DFT results

Task: estimate the transition-state theory on ωB97M-V//r2SCAN+rVV10 result for the reaction O-[C3H9Si]* + Hf(NO3)4 → O-Hf(NO3)3* + [C3H9Si]NO3 at a full inhibitor layer of (dimethylamino)trimethylsilane (bound by SiMe3(NMe2) + H* → SiC3H9* + C2H7N; 2.5 per nm²), less one molecule per cell, on a-HfO$_{2}$ with a surface OH coverage of 6.7 per nm² (surface cell area 1.19 nm², p = 10 Pa) (remark: not checked against measurements; one patch of a glass that a learned potential made; with estimated vibrations).
Answer: log10 of the net rate per site in s⁻¹ at 150 °C, ignoring competing reactions -12.3, log10 of the net rate per site in s⁻¹ at 250 °C, ignoring competing reactions -7.4 and log10 of the net rate per site in s⁻¹ at 350 °C, ignoring competing reactions -4.1